| compound | system | functional | cell length a [angstrom] | cell length b [angstrom] | geometric thickness (center to center of the outermost atoms) [angstrom] |
|---|---|---|---|---|---|
| ZrSSe | sheet | PBE | 6.477 | 7.485 | 3.221 |